Calculated properties

compound  system  functional  remark  result
Ru(0001) (clean surface)  reaction [C6H6N]* + Ru(cymene)(chd) → [C6H6N]Ru(cymene)* + chd (Ru(cymene)(chd) = (1,3-cyclohexadiene)(p-cymene)ruthenium) at a full inhibitor layer of aniline (bound by aniline → C6H6N* + ½ H2; 1.9 per nm²), lateral cell area 1.57 nm², under 10 Pa of gas  transition-state theory on rev-vdW-DF2//r2SCAN+rVV10  not checked against measurements; from a constrained structure, not a true saddle; with estimated vibrations  decadic logarithm of the rate coefficient in s⁻¹ for reaction out of the adsorbed state at 250 °C -8.3
α-cristobalite SiO2(101) with 4.9 single silanols per nm²  reaction O-H* + MoCl5 → O-MoCl4* + HCl, 1.63 nm² cell, gas at 10 Pa  transition-state theory on rev-vdW-DF2//r2SCAN+rVV10  this method missed its lab check on sticking probabilities; a higher saddle may lie on the way; includes a surface proton's move  decadic logarithm of the rate coefficient in s⁻¹ for reaction out of the adsorbed state at 250 °C 12.8
a-Si₃N₄ with 4.3 NH₂ and 4.3 NH groups per nm² after chemisorption of Mo(cht)(CO)₃ as Mo(cht)(CO)₂* with loss of CO  reaction Mo(cht)(CO)2* + H2 → Mo(cht)(CO)(H2)* + CO, lateral cell area 1.16 nm², under 10 Pa of gas  transition-state theory on HSE06-D3(BJ)//r2SCAN+rVV10  not checked against measurements; its edge-sharing tetrahedra may be unusually reactive; one patch of a glass that a learned potential made; the slab has a lower form; with estimated vibrations  decadic logarithm of the rate coefficient in s⁻¹ for reaction out of the adsorbed state at 250 °C -7.9
amorphous Al₂O₃ surface with an OH density of 7.2 nm⁻²  reaction O-[C4H12NSi]* + MoO2Cl2 → O-MoOCl2(O[C4H12NSi])* at a full inhibitor layer of bis(dimethylamino)dimethylsilane (bound by SiMe2(NMe2)2 + H* → SiC4H12N* + C2H7N; 1.8 per nm²), less one molecule per cell,, lateral cell area 1.11 nm², under 10 Pa of gas  transition-state theory on ωB97M-V//r2SCAN+rVV10  not checked against measurements; an unconfirmed saddle; one patch of a glass that a learned potential made; other bonds change too; the slab has a lower form; with estimated vibrations  decadic logarithm of the rate coefficient in s⁻¹ for reaction out of the adsorbed state at 400 °C 4.0
W(110) (clean surface)  reaction [CH2O]* + Mo(PhEt)2 → [CH2O]Mo(PhEt)* + PhEt (Mo(PhEt)2 = bis(ethylbenzene)molybdenum) at a full inhibitor layer of trimethoxy(propyl)silane (bound by Si(nPr)(OMe)3 → SiC5H13O2* + CH2O* + ½ H2; 2.0 per nm²), lateral cell area 1.48 nm², under 10 Pa of gas  transition-state theory on rev-vdW-DF2//r2SCAN+rVV10  not checked against measurements; from a constrained structure, not a true saddle; the true top may be higher; with estimated vibrations  decadic logarithm of the rate coefficient in s⁻¹ for reaction out of the adsorbed state at 250 °C -7.8
amorphous HfO₂ surface with an OH density of 6.7 nm⁻²  reaction O-[C4H12NSi]* + Hf(MeCp)2Me2 → O-Hf(MeCp)2Me* + [C4H12NSi]Me (Hf(MeCp)2Me2 = dimethylbis(methylcyclopentadienyl)hafnium) at a full inhibitor layer of bis(dimethylamino)dimethylsilane (bound by SiMe2(NMe2)2 + H* → SiC4H12N* + C2H7N; 1.7 per nm²), lateral cell area 1.19 nm², under 10 Pa of gas  transition-state theory on ωB97M-V//r2SCAN+rVV10  not checked against measurements; crowded by its periodic images; from a constrained structure, not a true saddle; one patch of a glass that a learned potential made; other bonds change too; with estimated vibrations  decadic logarithm of the rate coefficient in s⁻¹ for reaction out of the adsorbed state at 250 °C -24.3
bare Mo(110)  reaction TaCl5 → TaCl4* + Cl* at a full inhibitor layer of butanethiol (bound by BuSH → C4H9S* + ½ H2; 5.9 per nm²), 1.54 nm² cell, gas at 10 Pa  transition-state theory on rev-vdW-DF2//r2SCAN+rVV10  not checked against measurements; from a constrained structure, not a true saddle; its electronic state is in doubt; the inhibitors move aside, over an unknown barrier; the top may be a constrained point on the way into the layer; with estimated vibrations  decadic logarithm of the rate coefficient in s⁻¹ for reaction out of the adsorbed state at 400 °C -13.1